Relaxed structures from a DFT study of Au on Ga's site at the As core of the 30° Shockley partial in GaAs (F-43m)

They can include metastable forms and reference structures, such as a clean host or a free molecule. Learned potentials proposed many of the starting structures, and made any amorphous part.

The defect in the dipole's cell (As288AuGa287, charge +2), relaxed in r2SCAN:
576
Lattice="21.4436 -19.6645 0.9696 20.3312 19.6645 -0.8532 0 0 16.0337" pbc="T T T"
As 12.494 9.41 -0.374
Ga 28.726 10.237 -0.28
As 17.198 6.136 -0.197
As 24.152 6.126 -0.156
Ga 19.517 6.943 -0.16
Ga 26.458 6.942 -0.205
As 19.488 9.396 -0.172
As 26.429 9.396 -0.209
Ga 14.829 10.212 -0.244
Ga 21.804 10.208 -0.163
As 14.855 12.673 -0.212
Ga 24.114 13.481 -0.151
Ga 24.22 3.671 -0.101
As 21.805 12.664 -0.126
Ga 17.185 13.484 -0.139
As 24.139 15.936 -0.071
Ga 15.263 0.418 0.023
Ga 22.033 0.399 0.042
As 17.252 15.942 -0.048
Ga 19.58 16.776 -0.024
As 17.568 -3.685 0.219
Ga 26.867 -2.86 0.235
As 13.024 -0.372 0.171
Ga 12.985 -2.843 0.348
As 31.645 -3.589 0.393
Ga 10.731 -6.265 0.496
Ga 31.625 -6.072 0.489
As 10.762 -3.844 0.519
As 8.397 -6.989 0.606
Ga 6.101 -2.889 0.727
Ga 33.999 -2.814 0.859
As 6.124 -0.418 0.852
Ga 3.887 0.451 0.965
As 41.221 -0.424 1.101
Ga 38.93 0.411 1.167
As 4.208 2.89 1.196
As 34.164 -0.372 1.289
Ga 6.569 3.695 1.255
As 6.631 6.15 1.357
As 11.363 2.846 1.524
Ga 34.488 3.748 1.508
As 34.527 6.19 1.545
Ga 8.978 6.927 1.536
Ga 11.328 10.248 1.607
As 32.19 2.993 1.68
Ga 13.717 3.633 1.748
As 13.675 6.111 1.697
Ga 29.908 7 1.677
As 29.891 9.441 1.7
As 27.622 6.137 1.791
Ga 16.01 6.929 1.792
Ga 22.99 6.937 1.848
As 15.993 9.39 1.774
As 22.961 9.392 1.838
Ga 18.32 10.204 1.83
Ga 25.271 10.207 1.803
As 25.265 12.662 1.836
As 9.567 -0.53 1.891
As 18.431 2.854 1.9
As 25.383 2.856 1.908
Ga 20.743 3.669 1.914
Ga 27.681 3.679 1.851
As 20.678 6.123 1.854
As 18.336 12.664 1.869
Ga 20.655 13.483 1.888
As 23.224 -0.42 2.045
As 30.046 -0.411 1.953
Ga 25.525 0.401 2.007
As 20.708 15.942 1.976
Ga 23.023 16.777 1.957
As 16.292 -0.419 2.103
Ga 18.585 0.404 2.067
As 18.727 -16.79 2.213
Ga 21.037 -15.956 2.173
As 21.049 -3.685 2.193
Ga 16.42 -2.869 2.227
Ga 23.362 -2.872 2.192
As 21.107 -13.501 2.256
Ga 16.499 -12.669 2.319
Ga 23.427 -12.682 2.259
As 16.505 -10.219 2.345
As 23.452 -10.226 2.29
Ga 18.814 -9.406 2.297
Ga 25.777 -9.413 2.328
As 18.794 -6.953 2.282
As 25.77 -6.955 2.305
Ga 21.106 -6.139 2.261
As 14.127 -3.701 2.334
As 28.056 -3.681 2.282
Ga 30.376 -2.825 2.319
Au 11.836 0.514 2.267
Ga 14.161 -6.156 2.365
Ga 28.097 -6.138 2.374
Ga 32.171 0.652 2.384
As 30.449 -10.259 2.473
Ga 11.876 -9.434 2.476
As 11.864 -6.988 2.51
As 32.793 -6.939 2.529
Ga 9.568 -2.946 2.454
Ga 7.238 -6.184 2.623
As 7.258 -3.734 2.682
Ga 35.134 -6.157 2.751
As 35.19 -3.697 2.843
Ga 7.438 0.408 2.768
Ga 37.543 -2.895 2.933
As 2.827 -0.422 2.977
Ga 0.542 0.422 3.04
As 37.788 -0.44 3.152
As 7.76 2.823 3.249
Ga 35.504 0.365 3.257
As 35.614 2.854 3.467
Ga 10.156 3.521 3.541
As 10.164 6.039 3.558
Ga 33.378 6.992 3.569
As 12.491 9.391 3.634
Ga 31.085 3.847 3.693
As 31.05 6.262 3.685
Ga 12.487 6.911 3.68
Ga 28.734 10.226 3.723
As 14.9 2.824 3.813
As 28.843 2.86 3.843
As 17.18 6.111 3.813
Ga 19.503 6.929 3.849
Ga 26.462 6.948 3.799
As 19.484 9.387 3.836
As 26.43 9.401 3.798
Ga 14.822 10.208 3.766
Ga 21.801 10.205 3.844
As 14.844 12.674 3.799
As 21.916 2.852 3.928
Ga 17.229 3.653 3.877
Ga 24.219 3.67 3.906
As 24.157 6.125 3.85
As 21.813 12.664 3.881
Ga 17.174 13.481 3.874
Ga 24.126 13.487 3.856
As 24.176 15.947 3.933
Ga 22.066 0.401 4.04
Ga 28.918 0.378 3.978
As 17.232 15.94 3.973
Ga 19.558 16.772 3.991
As 19.774 -0.42 4.063
As 26.632 -0.423 4.055
Ga 15.051 0.376 4.074
As 22.178 -16.782 4.174
Ga 17.574 -15.963 4.232
Ga 24.506 -15.948 4.178
As 17.586 -3.694 4.228
As 24.535 -3.691 4.219
Ga 19.886 -2.872 4.19
As 17.64 -13.505 4.308
As 24.582 -13.494 4.267
Ga 19.95 -12.683 4.267
Ga 26.916 -12.682 4.323
As 19.968 -10.226 4.299
As 26.951 -10.221 4.346
Ga 22.285 -9.411 4.291
As 22.269 -6.955 4.274
Ga 17.636 -6.146 4.29
Ga 24.591 -6.145 4.294
Ga 26.854 -2.869 4.252
As 12.776 -0.565 4.267
As 13.049 -10.237 4.448
Ga 15.351 -9.414 4.361
As 15.332 -6.966 4.356
As 29.301 -6.936 4.403
As 31.661 -3.588 4.397
Ga 12.984 -2.971 4.381
Ga 29.286 -9.411 4.451
Ga 10.671 -6.144 4.505
Ga 31.631 -6.072 4.496
As 10.644 -3.666 4.528
As 8.382 -6.989 4.612
Ga 6.164 -2.9 4.731
As 6.385 -0.438 4.838
Ga 34.039 -2.851 4.852
Ga 32.255 0.647 4.867
Ga 4.069 0.421 4.95
As 41.148 -0.426 5.132
Ga 38.86 0.414 5.211
As 4.237 2.877 5.198
As 34.378 -0.437 5.284
Ga 6.586 3.682 5.252
As 6.642 6.14 5.356
Ga 34.508 3.754 5.487
Ga 8.99 6.907 5.533
As 32.227 2.973 5.644
As 34.534 6.194 5.554
Ga 11.328 10.244 5.613
As 11.376 2.738 5.666
As 13.669 6.094 5.715
Ga 29.901 7.006 5.714
As 29.887 9.443 5.72
Ga 13.707 3.626 5.785
Ga 27.672 3.683 5.829
As 27.615 6.139 5.799
Ga 15.999 6.922 5.8
As 15.992 9.384 5.78
As 22.956 9.385 5.845
Ga 18.318 10.199 5.836
Ga 25.265 10.197 5.812
As 25.254 12.647 5.85
As 30.245 -0.356 5.948
As 18.429 2.849 5.901
As 25.376 2.854 5.917
Ga 20.741 3.665 5.918
As 20.675 6.119 5.86
Ga 22.988 6.931 5.852
As 18.339 12.659 5.873
Ga 20.657 13.482 5.891
Ga 18.6 0.401 6.041
Ga 25.487 0.4 6.045
As 20.714 15.941 5.974
Ga 23.029 16.78 5.952
As 16.311 -0.433 6.061
As 23.197 -0.423 6.073
As 18.712 -16.787 6.226
Ga 21.026 -15.954 6.186
As 21.046 -3.688 6.209
Ga 16.426 -2.882 6.226
Ga 23.357 -2.875 6.205
As 21.101 -13.499 6.266
Ga 16.503 -12.666 6.326
Ga 23.421 -12.675 6.269
As 23.452 -10.219 6.299
Ga 18.814 -9.406 6.31
Ga 25.779 -9.406 6.339
As 18.792 -6.954 6.298
As 25.778 -6.947 6.312
Ga 21.104 -6.141 6.274
As 28.079 -3.662 6.286
Ga 30.404 -2.79 6.317
Ga 11.632 0.337 6.275
As 16.505 -10.217 6.361
Ga 14.175 -6.2 6.382
Ga 28.108 -6.125 6.38
As 14.151 -3.762 6.353
As 30.454 -10.274 6.472
Ga 11.875 -9.445 6.454
As 11.866 -7.006 6.456
As 32.79 -6.942 6.538
Ga 7.225 -6.211 6.641
Ga 9.527 -3.013 6.647
As 7.224 -3.772 6.724
Ga 35.128 -6.157 6.77
As 35.174 -3.695 6.878
As 2.858 -0.417 6.923
Ga 37.522 -2.883 6.954
Ga 0.571 0.423 7
Ga 7.347 0.435 6.953
As 37.703 -0.422 7.209
As 9.513 -0.618 7.271
Ga 35.406 0.441 7.345
As 7.751 2.854 7.274
As 35.596 2.9 7.487
Ga 10.151 3.585 7.584
As 10.155 6.068 7.58
Ga 33.37 6.996 7.577
As 12.493 9.399 7.643
Ga 31.087 3.73 7.679
As 31.069 6.182 7.684
Ga 12.486 6.924 7.688
Ga 28.721 10.226 7.735
As 14.94 2.842 7.828
As 28.815 2.883 7.841
As 17.189 6.126 7.82
Ga 26.455 6.937 7.811
As 19.485 9.391 7.845
As 26.423 9.389 7.807
Ga 14.826 10.207 7.773
As 14.854 12.67 7.805
Ga 29.005 0.438 7.912
As 21.91 2.85 7.937
Ga 17.253 3.673 7.884
Ga 24.217 3.669 7.915
As 24.148 6.122 7.86
Ga 19.509 6.936 7.856
Ga 21.8 10.204 7.853
As 21.803 12.661 7.891
Ga 17.183 13.482 7.878
Ga 24.112 13.477 7.866
As 24.137 15.933 7.944
As 26.705 -0.411 8.029
As 17.251 15.94 7.969
Ga 19.579 16.775 7.994
As 19.73 -0.419 8.082
Ga 15.215 0.405 8.064
Ga 22.032 0.398 8.059
As 22.186 -16.782 8.173
Ga 17.573 -15.957 8.249
Ga 24.515 -15.952 8.177
As 17.572 -3.691 8.245
As 24.546 -3.684 8.225
Ga 19.875 -2.871 8.202
As 12.972 -0.47 8.183
As 17.637 -13.5 8.321
As 24.586 -13.497 8.266
Ga 19.949 -12.682 8.279
Ga 26.921 -12.692 8.325
As 19.971 -10.225 8.309
Ga 22.287 -9.409 8.301
As 22.276 -6.953 8.283
Ga 17.626 -6.145 8.304
Ga 24.597 -6.14 8.301
Ga 12.992 -2.927 8.339
Ga 26.867 -2.86 8.251
As 26.952 -10.229 8.351
Ga 15.342 -9.424 8.381
As 15.323 -6.978 8.387
As 29.298 -6.944 8.409
As 31.644 -3.592 8.408
As 13.028 -10.22 8.462
Ga 29.288 -9.42 8.453
Ga 10.73 -6.305 8.505
Ga 31.625 -6.075 8.504
As 10.757 -3.897 8.52
As 8.39 -7.005 8.62
Ga 6.101 -2.898 8.743
Ga 33.998 -2.814 8.874
As 6.137 -0.424 8.883
Ga 3.899 0.446 8.986
As 41.219 -0.425 9.122
Ga 38.929 0.411 9.185
As 4.215 2.888 9.214
As 34.163 -0.372 9.305
Ga 6.579 3.69 9.27
As 6.634 6.147 9.374
Ga 34.487 3.749 9.526
Ga 8.982 6.925 9.548
As 34.525 6.191 9.565
Ga 11.328 10.249 9.621
As 11.424 2.804 9.665
As 32.19 2.993 9.697
As 13.686 6.126 9.72
Ga 29.908 7 9.694
As 29.89 9.439 9.718
As 9.579 -0.62 9.796
Ga 13.74 3.669 9.791
As 27.621 6.136 9.807
Ga 16.013 6.94 9.809
As 15.999 9.398 9.791
Ga 18.322 10.209 9.846
Ga 25.268 10.203 9.82
As 18.43 2.855 9.915
As 25.384 2.855 9.923
Ga 20.744 3.669 9.929
Ga 27.682 3.679 9.866
As 20.677 6.123 9.87
Ga 22.989 6.935 9.864
As 22.959 9.39 9.854
As 18.338 12.668 9.886
As 25.262 12.656 9.853
Ga 20.657 13.485 9.905
As 30.046 -0.412 9.969
Ga 25.529 0.402 10.022
As 20.711 15.944 9.993
Ga 23.027 16.776 9.975
As 16.281 -0.417 10.127
As 23.228 -0.421 10.059
Ga 11.765 0.397 10.107
Ga 18.579 0.407 10.082
As 18.725 -16.79 10.23
Ga 21.035 -15.956 10.19
As 21.051 -3.686 10.213
Ga 16.413 -2.869 10.245
Ga 23.364 -2.873 10.209
As 21.106 -13.502 10.272
Ga 16.498 -12.671 10.342
Ga 23.426 -12.682 10.275
As 23.452 -10.225 10.306
Ga 18.814 -9.407 10.317
Ga 25.776 -9.412 10.343
As 18.795 -6.955 10.304
As 25.771 -6.955 10.32
Ga 21.108 -6.141 10.28
As 28.056 -3.681 10.296
Ga 30.376 -2.825 10.335
As 16.505 -10.221 10.374
Ga 14.156 -6.158 10.392
Ga 28.097 -6.138 10.386
As 14.12 -3.704 10.358
Ga 32.17 0.653 10.401
As 30.45 -10.263 10.485
Ga 11.875 -9.434 10.498
As 11.859 -6.991 10.535
As 32.793 -6.938 10.544
Ga 9.559 -3.004 10.451
Ga 7.233 -6.196 10.638
As 7.251 -3.752 10.696
Ga 35.134 -6.156 10.766
Ga 7.491 0.419 10.769
As 35.19 -3.696 10.859
Ga 37.543 -2.895 10.949
As 2.833 -0.423 10.996
Ga 0.548 0.422 11.057
As 37.787 -0.44 11.17
Ga 35.502 0.364 11.274
As 7.789 2.834 11.263
As 35.614 2.854 11.483
Ga 10.168 3.59 11.587
As 10.16 6.075 11.585
Ga 33.378 6.996 11.589
Ga 31.086 3.849 11.71
As 31.05 6.264 11.703
Ga 12.49 6.93 11.696
As 12.494 9.405 11.652
Ga 28.737 10.232 11.741
As 14.926 2.855 11.842
As 17.189 6.125 11.831
Ga 26.465 6.951 11.816
As 26.432 9.404 11.815
Ga 14.825 10.217 11.782
As 14.846 12.681 11.816
As 21.92 2.855 11.943
As 28.843 2.861 11.86
Ga 17.252 3.67 11.899
Ga 24.223 3.672 11.921
As 24.159 6.127 11.866
Ga 19.51 6.938 11.866
As 19.489 9.395 11.853
Ga 21.806 10.21 11.862
As 21.817 12.669 11.898
Ga 17.176 13.485 11.891
Ga 24.131 13.49 11.874
As 24.185 15.951 11.95
Ga 28.919 0.378 11.995
As 17.234 15.943 11.989
Ga 19.56 16.773 12.007
As 19.782 -0.418 12.07
As 26.632 -0.423 12.071
Ga 15.058 0.412 12.099
Ga 22.074 0.403 12.052
As 22.179 -16.782 12.189
Ga 17.574 -15.965 12.249
Ga 24.506 -15.949 12.191
As 17.582 -3.69 12.245
As 24.537 -3.691 12.236
Ga 19.886 -2.87 12.207
As 12.732 -0.421 12.235
As 17.641 -13.508 12.327
As 24.582 -13.494 12.281
Ga 19.951 -12.684 12.285
Ga 26.914 -12.678 12.335
As 19.97 -10.227 12.317
Ga 22.287 -9.411 12.308
As 22.272 -6.955 12.292
Ga 17.635 -6.142 12.308
Ga 24.593 -6.145 12.311
Ga 12.94 -2.868 12.346
Ga 26.857 -2.87 12.268
As 26.95 -10.218 12.359
Ga 15.347 -9.404 12.387
As 15.326 -6.951 12.385
As 29.3 -6.93 12.416
As 31.662 -3.586 12.413
As 13.047 -10.231 12.472
Ga 29.284 -9.401 12.457
Ga 10.669 -6.12 12.526
Ga 31.632 -6.069 12.51
As 8.384 -6.983 12.63
As 10.633 -3.638 12.553
Ga 6.175 -2.895 12.747
As 6.424 -0.432 12.845
Ga 34.039 -2.85 12.869
Ga 32.254 0.648 12.885
Ga 4.096 0.42 12.958
As 41.15 -0.426 13.147
Ga 38.86 0.414 13.227
As 4.238 2.879 13.209
As 34.377 -0.437 13.302
Ga 6.581 3.689 13.257
As 6.64 6.149 13.366
Ga 34.509 3.753 13.504
Ga 8.976 6.954 13.536
As 34.535 6.194 13.571
Ga 11.328 10.256 13.627
As 11.377 2.796 13.688
As 32.227 2.973 13.661
As 13.676 6.117 13.731
Ga 29.904 7.012 13.732
As 29.89 9.451 13.738
Ga 13.718 3.654 13.808
Ga 27.674 3.685 13.846
As 27.618 6.143 13.816
Ga 16.008 6.935 13.817
As 15.997 9.395 13.797
Ga 25.271 10.204 13.83
As 18.445 2.86 13.92
As 25.377 2.856 13.934
Ga 20.754 3.673 13.936
As 20.683 6.126 13.877
Ga 22.994 6.938 13.869
As 22.962 9.392 13.863
Ga 18.323 10.206 13.853
As 18.342 12.665 13.89
As 25.262 12.657 13.868
Ga 20.661 13.485 13.908
As 30.244 -0.355 13.966
Ga 18.619 0.411 14.047
As 20.718 15.944 13.99
Ga 23.034 16.782 13.967
As 16.336 -0.42 14.051
As 23.199 -0.422 14.088
Ga 25.489 0.401 14.062
As 18.713 -16.789 14.242
Ga 21.027 -15.954 14.201
As 21.047 -3.686 14.225
Ga 16.415 -2.868 14.238
Ga 23.358 -2.873 14.221
As 21.103 -13.499 14.282
Ga 16.504 -12.666 14.343
Ga 23.423 -12.675 14.285
As 23.454 -10.219 14.315
Ga 18.816 -9.405 14.326
As 18.793 -6.952 14.314
As 25.78 -6.946 14.329
Ga 21.106 -6.14 14.29
As 14.111 -3.671 14.345
As 28.08 -3.661 14.303
Ga 30.406 -2.789 14.334
Ga 11.655 0.414 14.334
As 16.507 -10.216 14.377
Ga 25.78 -9.405 14.354
Ga 14.156 -6.136 14.392
Ga 28.109 -6.124 14.396
As 30.447 -10.242 14.486
Ga 11.875 -9.427 14.475
As 11.861 -6.98 14.479
As 32.791 -6.933 14.555
Ga 7.233 -6.196 14.658
As 7.236 -3.754 14.745
Ga 9.527 -2.948 14.685
Ga 35.13 -6.152 14.787
As 35.176 -3.692 14.895
As 2.865 -0.414 14.929
Ga 37.524 -2.882 14.971
Ga 0.575 0.424 15.011
Ga 7.368 0.445 14.974
As 37.703 -0.421 15.225
As 7.731 2.875 15.281
As 9.537 -0.564 15.353
Ga 35.406 0.441 15.362
As 35.597 2.899 15.503
Ga 10.101 3.666 15.556
As 10.141 6.129 15.577
Ga 33.372 6.998 15.592
Ga 31.088 3.731 15.697
As 31.07 6.184 15.701
Ga 12.487 6.937 15.702
As 14.963 2.854 15.834
Ga 29.004 0.438 15.93
As 28.815 2.884 15.858
Ga 17.27 3.687 15.902
As 26.704 -0.41 16.048
As 21.915 2.853 15.956
As 19.733 -0.415 16.095
As 22.186 -16.782 16.188
Ga 24.514 -15.95 16.19
As 24.546 -3.683 16.242
Ga 19.873 -2.867 16.214
Ga 17.575 -15.959 16.264
As 17.639 -13.502 16.336
As 24.587 -13.496 16.282
Ga 19.95 -12.682 16.295
Ga 26.921 -12.689 16.339
As 19.973 -10.225 16.325
Ga 22.289 -9.408 16.318
As 22.277 -6.952 16.299
Ga 17.625 -6.139 16.315
Ga 24.598 -6.139 16.318
As 26.952 -10.226 16.368
Ga 15.339 -9.409 16.388
As 15.316 -6.956 16.383
As 29.297 -6.937 16.43
As 13.029 -10.216 16.475
Ga 29.285 -9.411 16.473
